Task: estimate the r²SCAN+rVV10 on r²SCAN geometries result for cleavage along a (111) plane decorated with F interstitials in rhodium metal (space group Fm3̄m) (Γ_F = 4.0 nm⁻² (1 per 4 primitive 2D cells), cell charge q = 0, cleaved between atomic planes spaced by 2.19 Å) (remark: not checked against measurements; r2SCAN probably overstates the clean faces' magnetism).
Answer: segregation energy per F atom from the bulk to the relaxed fracture surface (negative for an embrittler) -5.42 eV, relative change in relaxed cleavage energy compared with the pristine crystal -65.2 % and relaxed W_sep (total for the two surfaces) 1.849 J/m^2